Calculations on Cl-doped Σ11 (113)[1-10] symmetric tilt grain boundary in fcc Au (solute on the most highly compressed Au site, 0.71 nm² of boundary per solute atom) with r²SCAN (remark: this method missed its lab check) yield an energy of the segregated solute minus that of the solute on a substitutional site in bulk Au of 0.01 eV.